Calculations on Hf26O49Se3 [P1, no. 1] with r²SCAN yield a crystal density of 9.94 g cm⁻³, a decomposition energy ΔEd (compound minus competing phases) of 43 meV per atom and an atomisation energy per atom of 7.63 eV/atom.
Calculations on TlDyTe2 [R-3m] with r²SCAN+rVV10 yield a crystal density of 7.62 g cm⁻³ and a decomposition energy ΔEd (compound minus competing phases) of -52 meV per atom. When it is measured, the density is 7.39 g/cm³ (α-NaFeO2 type, X-ray density).
With r²SCAN, we obtain for Pa3Ge [I-42m] a crystal density of 13.52 g cm⁻³, a decomposition energy ΔEd (compound minus competing phases) of 124 meV per atom, an atomisation energy per atom of 5.90 eV/atom and a DOS(EF) of 1.69 per eV per atom.
With r²SCAN, we obtain for Hf2Bi [C2/m, no. 12] a crystal density of 13.34 g cm⁻³, a decomposition energy ΔEd (compound minus competing phases) of -27 meV per atom, an atomisation energy per atom of 5.21 eV/atom and a DOS(EF) of 0.39 per eV per atom.
With r²SCAN, we obtain for RuIn2Sn [P42/mnm, no. 136] a crystal density of 8.32 g cm⁻³, a decomposition energy ΔEd (compound minus competing phases) of 83 meV per atom, an atomisation energy per atom of 3.71 eV/atom and a DOS(EF) of 0.42 per eV per atom.
Calculations on Pt3Cu4 [R-3m, no. 166] with r²SCAN yield a crystal density of 14.89 g cm⁻³, a decomposition energy ΔEd (compound minus competing phases) of 76 meV per atom, an atomisation energy per atom of 4.76 eV/atom and a DOS(EF) of 0.40 per eV per atom.
With r²SCAN, we obtain for V5S8 [C2/m] a crystal density of 3.67 g cm⁻³, a decomposition energy ΔEd (compound minus competing phases) of 38 meV per atom, an atomisation energy per atom of 4.78 eV/atom and a DOS(EF) of 0.28 per eV per atom. In the lab, it shows a density of 3.9 g/cm³ (single crystal, F2/m setting, measured density).
With r²SCAN, we obtain for SrNi4B [P6/mmm, no. 191] a crystal density of 7.15 g cm⁻³, a decomposition energy ΔEd (compound minus competing phases) of 33 meV per atom, an atomisation energy per atom of 4.60 eV/atom and a DOS(EF) of 0.50 per eV per atom.